Crystal & Theory & Result \\
\hline
P3121 GeO2(10-10) on Cmc21 Mg2PN3(100) & r2SCAN+rVV10 & work of separation (WoS) 2.61 J/m^2; minimum interfacial distance 1.88 Å; interface dipole potential step ΔV 4.19 eV \\
Cu(111) on Al2O3(0001) (corundum structure) & r2SCAN+rVV10 & separation between the metal and substrate slabs 2.06 Å \\